DFT results

TiTc (111) (Pm-3m) deposited on ZnS (111)A (F-43m), fit 2 / r²SCAN+rVV10 with HSE06 band edges (remark: this method failed a lab check: a barrier's change between two metals on one substrate) / n-SBH 0.932 eV / p-SBH 2.47 eV
film of Y3Si5 on GaP (110) / r²SCAN with HSE06 band edges (remark: this method failed a lab check: a barrier's change between two contacts on one III–V crystal; this method failed a lab check: a barrier's change between two nitrides or other such compounds on Si or Ge) / n-SBH 1.20 eV / p-SBH 1.04 eV
PdIn on GaP(110) / r²SCAN with HSE06 band edges (remark: this method failed a lab check: a barrier's change between two contacts on one III–V crystal; this method failed a lab check: a barrier's change between two nitrides or other such compounds on Si or Ge) / n-SBH 1.38 eV / p-SBH 0.859 eV
In (101) (I4/mmm) deposited on BaMoO4 (001) (I4_1/a) / r²SCAN+rVV10 with HSE06 band edges (remark: this method failed a lab check: a barrier's change between two metals on one substrate) / n-SBH 0.925 eV / p-SBH 4.60 eV
film of Ca5Ge3 on Ge (001) / r²SCAN with HSE06 band edges / n-SBH 0.377 eV / p-SBH 0.276 eV
In (101) (I4/mmm) deposited on Mg3Sb2 (0001) (P-3m1) / r²SCAN+rVV10 with HSE06 band edges (remark: this method failed a lab check: a barrier's change between two metals on one substrate) / n-SBH 0.304 eV / p-SBH 0.214 eV
YCu5 (10-10) (P6/mmm) deposited on BaSnO3 (100) (Pm-3m) / r²SCAN+rVV10 with HSE06 band edges (remark: this method failed a lab check: a barrier's change between two metals on one substrate) / n-SBH -0.744 eV / p-SBH 3.33 eV
film of HfN on SiGe (001) / r²SCAN with HSE06 band edges (remark: this method failed a lab check: a barrier's change between two nitrides or other such compounds on Si or Ge) / n-SBH 0.819 eV / p-SBH 0.215 eV
Co(0001) on In2O3(110) (bixbyite structure) / r²SCAN+rVV10 with HSE06 band edges / n-SBH -0.260 eV
Rh (110) (Fm-3m) deposited on ZnSnF6 (01-12) (R-3) / r²SCAN+rVV10 with HSE06 band edges (remark: this method failed a lab check: a barrier's change between two metals on one substrate) / n-SBH 0.154 eV / p-SBH 6.17 eV
Pt (100) (Fm-3m) deposited on BiOCl (001) (P4/nmm), fit 2 / r²SCAN+rVV10 with HSE06 band edges (remark: this method failed a lab check: a barrier's change between two metals on one substrate) / n-SBH 0.0247 eV / p-SBH 3.34 eV
TiSi2 (010) (Cmcm) deposited on AlN (10-10) (P6_3mc) / r²SCAN+rVV10 with HSE06 band edges (remark: this method failed a lab check: a barrier's change between two metals on one substrate) / n-SBH 1.98 eV / p-SBH 3.66 eV